{"compound": "Sc-Co-Zn compound Sc2CoZn", "space_group": "Cmcm", "method": "r2SCAN + SOC", "Sc orbital magnetic moment (spin quantization axis along c) [μB]": -0.006, "Sc orbital moment for magnetization along the b axis [μB]": -0.006}
{"compound": "Fe-Co-Pt compound Fe4CoPt3", "space_group": "I4/mmm", "method": "r2SCAN + SOC", "Fe orbital magnetic moment (spin quantization axis along c) [μB]": 0.070, "Co orbital magnetic moment (spin quantization axis along c) [μB]": 0.071, "orbital moment μL of Fe for spins parallel to the a axis [μB]": 0.072, "orbital moment μL of Co for spins parallel to the a axis [μB]": 0.061}
{"compound": "Ta-Fe-Ni-Ru compound TaFeNiRu", "space_group": "Pmmm", "method": "r2SCAN + SOC", "Ta orbital moment for magnetization along the b axis [μB]": -0.014, "Fe orbital moment for magnetization along the b axis [μB]": 0.063, "Ni orbital moment for magnetization along the b axis [μB]": 0.001, "Ru orbital moment for magnetization along the b axis [μB]": 0.014, "Fe orbital magnetic moment (spin quantization axis along c) [μB]": 0.041}
{"compound": "La-Mn-Ru compound La2MnRu2", "space_group": "Immm", "method": "r2SCAN + SOC", "orbital moment of La with magnetisation in the [0.28 0 1] direction [μB]": -0.008, "orbital moment of Mn with magnetisation in the [0.28 0 1] direction [μB]": 0.029, "orbital moment of La with magnetisation in the [1 0 −0.06] direction [μB]": -0.009, "orbital moment of Mn with magnetisation in the [1 0 −0.06] direction [μB]": -0.001}
{"compound": "barium iron zirconium oxide (Ba3Fe2ZrO8)", "space_group": "P-3m1", "method": "r2SCAN + SOC", "Fe orbital magnetic moment (spin quantization axis along c) [μB]": 0.013, "orbital moment μL of Fe for spins parallel to the a axis [μB]": 0.015}
{"compound": "MnCo5", "space_group": "Cmmm", "method": "r2SCAN + SOC", "orbital moment μL of Mn for spins parallel to the a axis [μB]": 0.018, "Mn orbital magnetic moment (spin quantization axis along c) [μB]": 0.016}
{"compound": "AcMnAsO6", "space_group": "P312", "method": "r2SCAN + SOC", "orbital moment of Mn with magnetisation in the [1 0 −0.09] direction [μB]": -0.017, "orbital moment of Mn with magnetisation in the [0.11 0 1] direction [μB]": -0.016}
{"compound": "BiMnSbO6", "space_group": "P-31c", "method": "r2SCAN + SOC", "orbital moment of Mn with magnetisation in the [0.46 0 1] direction [μB]": -0.018, "orbital moment of Mn with magnetisation in the [1 0 −0.12] direction [μB]": -0.018}
{"compound": "Li2EuSiS4", "space_group": "I-42m", "method": "r2SCAN + SOC", "Eu orbital magnetic moment (spin quantization axis along c) [μB]": -0.009, "orbital moment μL of Eu for spins parallel to the a axis [μB]": -0.019}
{"compound": "Rh-Fe-Sn compound Rh2FeSn", "space_group": "I4/mmm", "method": "r2SCAN + SOC", "Rh orbital magnetic moment (spin quantization axis along c) [μB]": 0.030, "Fe orbital magnetic moment (spin quantization axis along c) [μB]": 0.065, "orbital moment μL of Rh for spins parallel to the a axis [μB]": 0.027, "orbital moment μL of Fe for spins parallel to the a axis [μB]": 0.054}
{"compound": "Zr-Fe-Co compound Zr2FeCo3", "space_group": "R-3m", "method": "r2SCAN + SOC", "Zr orbital magnetic moment (spin quantization axis along c) [μB]": -0.024, "Fe orbital magnetic moment (spin quantization axis along c) [μB]": 0.056, "orbital moment μL of Zr for spins parallel to the a axis [μB]": -0.024}
{"compound": "iron nickel palladium nitride (Fe2NiPdN)", "space_group": "P4/mmm", "method": "r2SCAN + SOC", "Fe orbital magnetic moment (spin quantization axis along c) [μB]": 0.058, "Pd orbital magnetic moment (spin quantization axis along c) [μB]": 0.036, "orbital moment μL of Fe for spins parallel to the a axis [μB]": 0.046}